DFT results

HSE06 gives MgYAu2Zn2 (No. 164) a calculated energy gap of 0.0 eV.